At the r²SCAN level, Cd2K2SSeTe (Cm, #8) shows a mean distance from Te to its 3 nearest neighbours of 2.884 Å and a mean distance from Se to its 3 nearest neighbours of 2.730 Å.
According to r2SCAN+D3(BJ), Se4Te2V3 (Cm, #8) has a mean distance from Te to its 3 nearest neighbours of 2.693 Å and a mean distance from Se to its 3 nearest neighbours of 2.474 Å.
At the r²SCAN level, IrKSeTe (C2/m, #12) shows a mean distance from Te to its 3 nearest neighbours of 2.673 Å and a mean distance from Se to its 3 nearest neighbours of 2.572 Å.
According to HSE06+D3, Al5GaIn2S4Te4 (Cm, #8) has a mean distance from Te to its 3 nearest neighbours of 2.683 Å.
At the r2SCAN+D3(BJ) level, AsSb2SeTe (C2/m, #12) shows a mean distance from Te to its 3 nearest neighbours of 3.011 Å and a mean distance from Se to its 3 nearest neighbours of 2.776 Å.
According to r2SCAN+D3(BJ), PdPt5S8Te4 (P1, #1) has a mean distance from Te to its 3 nearest neighbours of 2.622 Å.
At the r2SCAN+D3(BJ) level, Zr2Pt2S6TeSe (Cm) shows a mean distance from Te to its 3 nearest neighbours of 2.609 Å and a mean distance from Se to its 3 nearest neighbours of 2.477 Å.
At the r2SCAN+D3(BJ) level, HfZrTaTe2Se4 (Cm) shows a mean distance from Te to its 3 nearest neighbours of 2.855 Å and a mean distance from Se to its 3 nearest neighbours of 2.651 Å.
According to rev-vdW-DF2, HfS2SeTeTi (P1, #1) has a mean distance from Te to its 3 nearest neighbours of 2.829 Å.
At the HSE06+D3 level, S5Sc8Se6Te (P2/m, #10) shows a mean distance from Te to its 3 nearest neighbours of 2.920 Å and a mean distance from S to its 3 nearest neighbours of 2.547 Å.
According to r²SCAN, Hg3Pb3SeTe5 (Cm, #8) has a mean distance from Te to its 3 nearest neighbours of 2.949 Å.